Relaxed structures from a DFT study of EtOH adsorbed on bare ZrN(100)

They can include metastable forms and reference structures, such as a clean host or a free molecule. Learned potentials proposed many of the starting structures, and made any amorphous part.

A slab (C2H6N52OZr52), relaxed in r2SCAN+rVV10 with the first 52 atoms held:
113
Lattice="11.6696 0 0 0 11.6696 0 0 0 28" pbc="T T F"
N 0 0 5
Zr 2.244 0.449 5
N 4.488 0.898 5
Zr 6.732 1.347 5
N 8.977 1.795 5
Zr 11.221 2.244 5
N 1.795 2.693 5
Zr 4.04 3.142 5
N 6.284 3.591 5
Zr 8.528 4.04 5
N 10.772 4.488 5
Zr 1.347 4.937 5
N 3.591 5.386 5
Zr 5.835 5.835 5
N 8.079 6.284 5
Zr 10.323 6.732 5
N 0.898 7.181 5
Zr 3.142 7.63 5
N 5.386 8.079 5
Zr 7.63 8.528 5
N 9.874 8.977 5
Zr 0.449 9.425 5
N 2.693 9.874 5
Zr 4.937 10.323 5
N 7.181 10.772 5
Zr 9.425 11.221 5
Zr 0 0 7.289
N 2.244 0.449 7.289
Zr 4.488 0.898 7.289
N 6.732 1.347 7.289
Zr 8.977 1.795 7.289
N 11.221 2.244 7.289
Zr 1.795 2.693 7.289
N 4.04 3.142 7.289
Zr 6.284 3.591 7.289
N 8.528 4.04 7.289
Zr 10.772 4.488 7.289
N 1.347 4.937 7.289
Zr 3.591 5.386 7.289
N 5.835 5.835 7.289
Zr 8.079 6.284 7.289
N 10.323 6.732 7.289
Zr 0.898 7.181 7.289
N 3.142 7.63 7.289
Zr 5.386 8.079 7.289
N 7.63 8.528 7.289
Zr 9.874 8.977 7.289
N 0.449 9.425 7.289
Zr 2.693 9.874 7.289
N 4.937 10.323 7.289
Zr 7.181 10.772 7.289
N 9.425 11.221 7.289
N 0 -0.001 9.608
Zr 2.244 0.449 9.58
N 4.489 0.898 9.608
Zr 6.734 1.348 9.581
N 8.978 1.791 9.619
Zr 11.22 2.244 9.579
N 1.794 2.693 9.609
Zr 4.04 3.143 9.58
N 6.284 3.591 9.61
Zr 8.528 4.039 9.579
N 10.771 4.492 9.611
Zr 1.347 4.938 9.58
N 3.59 5.387 9.609
Zr 5.834 5.835 9.58
N 8.078 6.284 9.611
Zr 10.321 6.744 9.588
N 0.897 7.182 9.608
Zr 3.14 7.63 9.579
N 5.39 8.08 9.613
Zr 7.639 8.53 9.579
N 9.873 8.976 9.605
Zr 0.439 9.423 9.584
N 2.689 9.874 9.613
Zr 4.939 10.323 9.579
N 7.181 10.772 9.61
Zr 9.427 11.212 9.592
Zr 0.011 0.009 11.77
Zr 4.486 0.899 11.775
Zr 8.976 1.805 11.784
Zr 1.795 2.696 11.776
Zr 6.283 3.59 11.777
Zr 10.773 4.488 11.776
Zr 3.591 5.387 11.776
Zr 8.076 6.281 11.776
Zr 0.902 7.181 11.773
Zr 5.383 8.078 11.776
Zr 9.872 8.961 11.834
Zr 2.698 9.875 11.776
Zr 7.171 10.772 11.774
N 2.245 0.451 11.916
N 6.73 1.349 11.913
N 11.223 2.248 11.914
N 4.04 3.143 11.916
N 8.527 4.039 11.919
N 1.348 4.937 11.916
N 5.833 5.835 11.915
N 10.323 6.728 11.919
N 3.142 7.63 11.919
N 7.621 8.525 11.895
N 0.454 9.427 11.909
N 4.937 10.324 11.916
N 9.423 11.228 11.938
H 9.676 10.394 13.98
O 9.782 9.445 14.184
H 11.09 7.202 14.506
H 0.131 9.61 14.642
C 10.874 9.253 15.107
C 10.96 7.783 15.425
H 10.045 7.436 15.908
H 10.674 9.843 16.007
H 0.134 7.588 16.089

A slab (C2H6N52OZr52), relaxed in r2SCAN+rVV10 with the first 52 atoms held:
113
Lattice="11.6696 0 0 0 11.6696 0 0 0 28" pbc="T T F"
N 0 0 5
Zr 2.244 0.449 5
N 4.488 0.898 5
Zr 6.732 1.347 5
N 8.977 1.795 5
Zr 11.221 2.244 5
N 1.795 2.693 5
Zr 4.04 3.142 5
N 6.284 3.591 5
Zr 8.528 4.04 5
N 10.772 4.488 5
Zr 1.347 4.937 5
N 3.591 5.386 5
Zr 5.835 5.835 5
N 8.079 6.284 5
Zr 10.323 6.732 5
N 0.898 7.181 5
Zr 3.142 7.63 5
N 5.386 8.079 5
Zr 7.63 8.528 5
N 9.874 8.977 5
Zr 0.449 9.425 5
N 2.693 9.874 5
Zr 4.937 10.323 5
N 7.181 10.772 5
Zr 9.425 11.221 5
Zr 0 0 7.289
N 2.244 0.449 7.289
Zr 4.488 0.898 7.289
N 6.732 1.347 7.289
Zr 8.977 1.795 7.289
N 11.221 2.244 7.289
Zr 1.795 2.693 7.289
N 4.04 3.142 7.289
Zr 6.284 3.591 7.289
N 8.528 4.04 7.289
Zr 10.772 4.488 7.289
N 1.347 4.937 7.289
Zr 3.591 5.386 7.289
N 5.835 5.835 7.289
Zr 8.079 6.284 7.289
N 10.323 6.732 7.289
Zr 0.898 7.181 7.289
N 3.142 7.63 7.289
Zr 5.386 8.079 7.289
N 7.63 8.528 7.289
Zr 9.874 8.977 7.289
N 0.449 9.425 7.289
Zr 2.693 9.874 7.289
N 4.937 10.323 7.289
Zr 7.181 10.772 7.289
N 9.425 11.221 7.289
N 0.001 0 9.604
Zr 2.233 0.447 9.588
N 4.484 0.897 9.612
Zr 6.732 1.345 9.58
N 8.977 1.796 9.609
Zr 11.223 2.235 9.579
N 1.794 2.693 9.611
Zr 4.039 3.142 9.58
N 6.283 3.589 9.609
Zr 8.527 4.039 9.581
N 10.772 4.484 9.613
Zr 1.347 4.937 9.579
N 3.59 5.385 9.61
Zr 5.833 5.834 9.58
N 8.079 6.284 9.609
Zr 10.323 6.734 9.578
N 0.896 7.186 9.613
Zr 3.141 7.629 9.58
N 5.385 8.08 9.61
Zr 7.628 8.529 9.58
N 9.874 8.978 9.61
Zr 0.447 9.435 9.584
N 2.693 9.874 9.609
Zr 4.937 10.324 9.58
N 7.185 10.773 9.62
Zr 9.434 11.223 9.591
Zr 0.014 0.007 11.833
Zr 4.487 0.898 11.778
Zr 8.974 1.802 11.774
Zr 1.794 2.696 11.777
Zr 6.282 3.589 11.775
Zr 10.771 4.493 11.775
Zr 3.59 5.386 11.777
Zr 8.077 6.281 11.776
Zr 0.897 7.178 11.777
Zr 5.387 8.078 11.777
Zr 9.868 8.963 11.773
Zr 2.697 9.873 11.774
Zr 7.172 10.771 11.785
N 2.248 0.451 11.927
N 6.731 1.348 11.915
N 11.219 2.253 11.893
N 4.04 3.143 11.915
N 8.527 4.039 11.914
N 1.346 4.937 11.917
N 5.833 5.834 11.916
N 10.321 6.732 11.917
N 3.141 7.628 11.915
N 7.627 8.524 11.912
N 0.45 9.42 11.907
N 4.937 10.322 11.918
N 9.418 11.22 11.936
H 10.329 11.288 14.026
O 11.245 11.591 14.174
H 0.34 9.723 14.652
C 0.232 10.713 15.11
H 1.229 11.139 15.24
H 10.147 10.231 16.262
C 11.146 10.648 16.415
H 11.044 11.64 16.856
H 0 10.003 17.122

A slab (C2H6N52OZr52), relaxed in r2SCAN+rVV10 with the first 52 atoms held:
113
Lattice="11.6696 0 0 0 11.6696 0 0 0 28" pbc="T T F"
N 0 0 5
Zr 2.244 0.449 5
N 4.488 0.898 5
Zr 6.732 1.347 5
N 8.977 1.795 5
Zr 11.221 2.244 5
N 1.795 2.693 5
Zr 4.04 3.142 5
N 6.284 3.591 5
Zr 8.528 4.04 5
N 10.772 4.488 5
Zr 1.347 4.937 5
N 3.591 5.386 5
Zr 5.835 5.835 5
N 8.079 6.284 5
Zr 10.323 6.732 5
N 0.898 7.181 5
Zr 3.142 7.63 5
N 5.386 8.079 5
Zr 7.63 8.528 5
N 9.874 8.977 5
Zr 0.449 9.425 5
N 2.693 9.874 5
Zr 4.937 10.323 5
N 7.181 10.772 5
Zr 9.425 11.221 5
Zr 0 0 7.289
N 2.244 0.449 7.289
Zr 4.488 0.898 7.289
N 6.732 1.347 7.289
Zr 8.977 1.795 7.289
N 11.221 2.244 7.289
Zr 1.795 2.693 7.289
N 4.04 3.142 7.289
Zr 6.284 3.591 7.289
N 8.528 4.04 7.289
Zr 10.772 4.488 7.289
N 1.347 4.937 7.289
Zr 3.591 5.386 7.289
N 5.835 5.835 7.289
Zr 8.079 6.284 7.289
N 10.323 6.732 7.289
Zr 0.898 7.181 7.289
N 3.142 7.63 7.289
Zr 5.386 8.079 7.289
N 7.63 8.528 7.289
Zr 9.874 8.977 7.289
N 0.449 9.425 7.289
Zr 2.693 9.874 7.289
N 4.937 10.323 7.289
Zr 7.181 10.772 7.289
N 9.425 11.221 7.289
N 0.001 -0.001 9.599
Zr 2.244 0.447 9.584
N 4.488 0.897 9.61
Zr 6.732 1.348 9.579
N 8.976 1.791 9.609
Zr 11.221 2.24 9.582
N 1.796 2.692 9.608
Zr 4.041 3.142 9.58
N 6.284 3.592 9.609
Zr 8.527 4.041 9.579
N 10.772 4.492 9.613
Zr 1.347 4.937 9.579
N 3.591 5.386 9.608
Zr 5.836 5.835 9.58
N 8.081 6.285 9.611
Zr 10.321 6.743 9.58
N 0.897 7.181 9.61
Zr 3.143 7.63 9.58
N 5.39 8.08 9.61
Zr 7.64 8.53 9.587
N 9.872 8.976 9.61
Zr 0.441 9.425 9.594
N 2.689 9.872 9.618
Zr 4.937 10.323 9.578
N 7.183 10.773 9.613
Zr 9.428 11.212 9.583
Zr 0.001 0.012 11.77
Zr 4.487 0.899 11.778
Zr 8.973 1.801 11.77
Zr 1.796 2.695 11.775
Zr 6.284 3.591 11.776
Zr 10.772 4.483 11.776
Zr 3.594 5.386 11.775
Zr 8.081 6.282 11.777
Zr 0.902 7.166 11.772
Zr 5.389 8.078 11.777
Zr 9.855 8.978 11.836
Zr 2.708 9.874 11.781
Zr 7.173 10.775 11.777
N 2.247 0.45 11.919
N 6.731 1.35 11.915
N 11.219 2.245 11.921
N 4.041 3.142 11.915
N 8.526 4.041 11.916
N 1.348 4.936 11.915
N 5.835 5.833 11.915
N 10.326 6.725 11.896
N 3.145 7.627 11.914
N 7.627 8.527 11.926
N 0.463 9.422 11.932
N 4.938 10.324 11.92
N 9.42 11.228 11.898
H 11.385 9.212 13.855
H 10.545 0.183 14.185
O 10.463 9.074 14.162
H 0.316 11.142 14.985
C 10.906 11.309 15.066
C 10.163 9.999 15.219
H 9.083 10.154 15.186
H 10.739 0.28 15.934
H 10.412 9.522 16.172

A slab (C2H6N52OZr52), relaxed in r2SCAN+rVV10 with the first 52 atoms held:
113
Lattice="11.6696 0 0 0 11.6696 0 0 0 28" pbc="T T F"
N 0 0 5
Zr 2.244 0.449 5
N 4.488 0.898 5
Zr 6.732 1.347 5
N 8.977 1.795 5
Zr 11.221 2.244 5
N 1.795 2.693 5
Zr 4.04 3.142 5
N 6.284 3.591 5
Zr 8.528 4.04 5
N 10.772 4.488 5
Zr 1.347 4.937 5
N 3.591 5.386 5
Zr 5.835 5.835 5
N 8.079 6.284 5
Zr 10.323 6.732 5
N 0.898 7.181 5
Zr 3.142 7.63 5
N 5.386 8.079 5
Zr 7.63 8.528 5
N 9.874 8.977 5
Zr 0.449 9.425 5
N 2.693 9.874 5
Zr 4.937 10.323 5
N 7.181 10.772 5
Zr 9.425 11.221 5
Zr 0 0 7.289
N 2.244 0.449 7.289
Zr 4.488 0.898 7.289
N 6.732 1.347 7.289
Zr 8.977 1.795 7.289
N 11.221 2.244 7.289
Zr 1.795 2.693 7.289
N 4.04 3.142 7.289
Zr 6.284 3.591 7.289
N 8.528 4.04 7.289
Zr 10.772 4.488 7.289
N 1.347 4.937 7.289
Zr 3.591 5.386 7.289
N 5.835 5.835 7.289
Zr 8.079 6.284 7.289
N 10.323 6.732 7.289
Zr 0.898 7.181 7.289
N 3.142 7.63 7.289
Zr 5.386 8.079 7.289
N 7.63 8.528 7.289
Zr 9.874 8.977 7.289
N 0.449 9.425 7.289
Zr 2.693 9.874 7.289
N 4.937 10.323 7.289
Zr 7.181 10.772 7.289
N 9.425 11.221 7.289
N 11.668 0 9.613
Zr 2.245 0.448 9.579
N 4.488 0.897 9.608
Zr 6.733 1.343 9.584
N 8.978 1.791 9.608
Zr 11.223 2.243 9.579
N 1.796 2.692 9.609
Zr 4.038 3.141 9.579
N 6.284 3.589 9.609
Zr 8.528 4.04 9.578
N 10.771 4.493 9.612
Zr 1.346 4.936 9.58
N 3.59 5.386 9.609
Zr 5.833 5.835 9.58
N 8.078 6.285 9.61
Zr 10.32 6.742 9.58
N 0.896 7.181 9.611
Zr 3.141 7.631 9.579
N 5.39 8.079 9.618
Zr 7.637 8.53 9.593
N 9.876 8.976 9.61
Zr 0.439 9.424 9.587
N 2.69 9.873 9.611
Zr 4.939 10.322 9.583
N 7.182 10.771 9.599
Zr 9.427 11.211 9.584
Zr 0.004 0.006 11.777
Zr 4.486 0.895 11.775
Zr 8.978 1.804 11.77
Zr 1.795 2.693 11.777
Zr 6.283 3.587 11.776
Zr 10.774 4.486 11.775
Zr 3.591 5.384 11.776
Zr 8.079 6.266 11.771
Zr 0.899 7.18 11.777
Zr 5.371 8.075 11.781
Zr 9.892 8.985 11.836
Zr 2.691 9.874 11.778
Zr 7.177 10.781 11.77
N 2.245 0.451 11.916
N 6.733 1.348 11.919
N 11.223 2.246 11.917
N 4.038 3.141 11.915
N 8.528 4.04 11.917
N 1.346 4.936 11.914
N 5.832 5.83 11.913
N 10.325 6.725 11.894
N 3.14 7.628 11.919
N 7.618 8.519 11.931
N 0.452 9.427 11.926
N 4.934 10.323 11.922
N 9.427 11.229 11.899
H 8.383 8.599 13.84
O 9.282 8.829 14.161
H 8.139 11.366 14.181
H 7.065 10.148 14.944
C 7.996 10.716 15.052
C 9.183 9.792 15.222
H 10.12 10.351 15.212
H 7.883 11.363 15.924
H 9.118 9.25 16.171

A slab (C2H6N52OZr52), relaxed in rev-vdW-DF2 with the first 52 atoms held:
113
Lattice="11.6754 0 0 0 11.6754 0 0 0 28.014" pbc="T T F"
N 0 0 5.003
Zr 2.245 0.449 5.003
N 4.49 0.898 5.003
Zr 6.735 1.348 5.003
N 8.982 1.796 5.003
Zr 11.227 2.245 5.003
N 1.796 2.694 5.003
Zr 4.042 3.144 5.003
N 6.287 3.593 5.003
Zr 8.532 4.042 5.003
N 10.777 4.49 5.003
Zr 1.348 4.939 5.003
N 3.593 5.389 5.003
Zr 5.838 5.838 5.003
N 8.083 6.287 5.003
Zr 10.328 6.735 5.003
N 0.898 7.185 5.003
Zr 3.144 7.634 5.003
N 5.389 8.083 5.003
Zr 7.634 8.532 5.003
N 9.879 8.982 5.003
Zr 0.449 9.43 5.003
N 2.694 9.879 5.003
Zr 4.939 10.328 5.003
N 7.185 10.777 5.003
Zr 9.43 11.227 5.003
Zr 0 0 7.293
N 2.245 0.449 7.293
Zr 4.49 0.898 7.293
N 6.735 1.348 7.293
Zr 8.982 1.796 7.293
N 11.227 2.245 7.293
Zr 1.796 2.694 7.293
N 4.042 3.144 7.293
Zr 6.287 3.593 7.293
N 8.532 4.042 7.293
Zr 10.777 4.49 7.293
N 1.348 4.939 7.293
Zr 3.593 5.389 7.293
N 5.838 5.838 7.293
Zr 8.083 6.287 7.293
N 10.328 6.735 7.293
Zr 0.898 7.185 7.293
N 3.144 7.634 7.293
Zr 5.389 8.083 7.293
N 7.634 8.532 7.293
Zr 9.879 8.982 7.293
N 0.449 9.43 7.293
Zr 2.694 9.879 7.293
N 4.939 10.328 7.293
Zr 7.185 10.777 7.293
N 9.43 11.227 7.293
N 0 -0.001 9.613
Zr 2.245 0.449 9.582
N 4.491 0.898 9.614
Zr 6.737 1.349 9.583
N 8.982 1.792 9.624
Zr 11.225 2.245 9.581
N 1.795 2.695 9.614
Zr 4.042 3.145 9.582
N 6.288 3.593 9.616
Zr 8.532 4.041 9.581
N 10.777 4.494 9.617
Zr 1.347 4.94 9.582
N 3.592 5.389 9.615
Zr 5.837 5.838 9.583
N 8.082 6.287 9.616
Zr 10.326 6.747 9.59
N 0.898 7.185 9.613
Zr 3.142 7.634 9.581
N 5.393 8.084 9.618
Zr 7.643 8.534 9.582
N 9.878 8.98 9.609
Zr 0.44 9.428 9.586
N 2.691 9.879 9.618
Zr 4.941 10.328 9.582
N 7.184 10.777 9.615
Zr 9.432 11.218 9.594
Zr 0.011 0.009 11.777
Zr 4.488 0.899 11.782
Zr 8.981 1.805 11.79
Zr 1.796 2.697 11.782
Zr 6.286 3.592 11.783
Zr 10.778 4.49 11.782
Zr 3.593 5.389 11.783
Zr 8.08 6.284 11.782
Zr 0.903 7.184 11.778
Zr 5.386 8.082 11.782
Zr 9.877 8.966 11.838
Zr 2.699 9.88 11.782
Zr 7.175 10.777 11.78
N 2.247 0.451 11.916
N 6.734 1.349 11.914
N 11.229 2.248 11.915
N 4.042 3.145 11.916
N 8.531 4.041 11.919
N 1.349 4.939 11.917
N 5.836 5.838 11.915
N 10.328 6.731 11.922
N 3.143 7.633 11.919
N 7.625 8.529 11.897
N 0.455 9.431 11.913
N 4.94 10.329 11.917
N 9.428 11.233 11.939
H 9.693 10.416 14.007
O 9.775 9.451 14.196
H 10.974 7.132 14.579
H 0.126 9.517 14.7
C 10.84 9.211 15.151
C 10.843 7.738 15.491
H 9.894 7.442 15.961
H 10.652 9.827 16.046
H 11.665 7.512 16.185

A slab (C2H6N52OZr52), relaxed in vdW-DF2 with the first 52 atoms held:
113
Lattice="11.9497 0 0 0 11.9497 0 0 0 28.672" pbc="T T F"
N 0 0 5.12
Zr 2.298 0.46 5.12
N 4.596 0.92 5.12
Zr 6.894 1.379 5.12
N 9.192 1.838 5.12
Zr 11.49 2.298 5.12
N 1.838 2.758 5.12
Zr 4.137 3.217 5.12
N 6.435 3.677 5.12
Zr 8.733 4.137 5.12
N 11.03 4.596 5.12
Zr 1.379 5.056 5.12
N 3.677 5.515 5.12
Zr 5.975 5.975 5.12
N 8.273 6.435 5.12
Zr 10.571 6.894 5.12
N 0.92 7.353 5.12
Zr 3.217 7.813 5.12
N 5.515 8.273 5.12
Zr 7.813 8.733 5.12
N 10.111 9.192 5.12
Zr 0.46 9.651 5.12
N 2.758 10.111 5.12
Zr 5.056 10.571 5.12
N 7.353 11.03 5.12
Zr 9.651 11.49 5.12
Zr 0 0 7.464
N 2.298 0.46 7.464
Zr 4.596 0.92 7.464
N 6.894 1.379 7.464
Zr 9.192 1.838 7.464
N 11.49 2.298 7.464
Zr 1.838 2.758 7.464
N 4.137 3.217 7.464
Zr 6.435 3.677 7.464
N 8.733 4.137 7.464
Zr 11.03 4.596 7.464
N 1.379 5.056 7.464
Zr 3.677 5.515 7.464
N 5.975 5.975 7.464
Zr 8.273 6.435 7.464
N 10.571 6.894 7.464
Zr 0.92 7.353 7.464
N 3.217 7.813 7.464
Zr 5.515 8.273 7.464
N 7.813 8.733 7.464
Zr 10.111 9.192 7.464
N 0.46 9.651 7.464
Zr 2.758 10.111 7.464
N 5.056 10.571 7.464
Zr 7.353 11.03 7.464
N 9.651 11.49 7.464
Zr 2.298 0.46 9.812
Zr 6.896 1.381 9.813
Zr 11.488 2.297 9.812
Zr 4.137 3.218 9.812
Zr 8.733 4.135 9.811
Zr 1.379 5.055 9.812
Zr 5.974 5.975 9.813
Zr 10.568 6.908 9.824
Zr 3.216 7.814 9.81
Zr 7.824 8.735 9.812
Zr 0.448 9.65 9.817
Zr 5.057 10.571 9.811
Zr 9.654 11.479 9.825
N 0 0 9.86
N 4.597 0.919 9.858
N 9.194 1.833 9.872
N 1.837 2.758 9.858
N 6.436 3.677 9.86
N 11.03 4.6 9.862
N 3.677 5.516 9.859
N 8.272 6.435 9.858
N 0.919 7.354 9.857
N 5.52 8.274 9.864
N 10.111 9.192 9.85
N 2.753 10.111 9.865
N 7.353 11.031 9.859
Zr 0.01 0.01 12.076
Zr 4.593 0.92 12.076
Zr 9.193 1.844 12.09
Zr 1.838 2.762 12.076
Zr 6.435 3.675 12.077
Zr 11.031 4.593 12.077
Zr 3.678 5.516 12.077
Zr 8.269 6.43 12.072
Zr 0.927 7.351 12.07
Zr 5.512 8.272 12.077
Zr 10.107 9.184 12.138
Zr 2.763 10.113 12.079
Zr 7.344 11.033 12.073
N 2.3 0.462 12.182
N 6.892 1.38 12.181
N 11.493 2.301 12.18
N 4.137 3.218 12.183
N 8.731 4.136 12.186
N 1.381 5.055 12.183
N 5.974 5.974 12.182
N 10.571 6.892 12.196
N 3.218 7.812 12.185
N 7.806 8.73 12.163
N 0.465 9.653 12.18
N 5.055 10.572 12.184
N 9.649 11.494 12.196
O 10.013 9.579 14.551
H 9.984 10.557 14.559
H 10.706 7.031 15.015
H 0.016 9.211 15.23
C 10.943 9.1 15.603
C 10.607 7.647 15.911
H 9.586 7.557 16.287
H 10.809 9.738 16.478
H 11.295 7.266 16.67
